{"compound": "beta′-molybdenum trioxide(001) surface", "space_group": "P21/c", "system": "on: anion", "method": "r2SCAN+U", "adsorption energy of H on an anion [eV]": -0.96}